compound, symmetry, functional, bulk modulus B [GPa]
Sc3InN4, Pm-3m, LDA, 218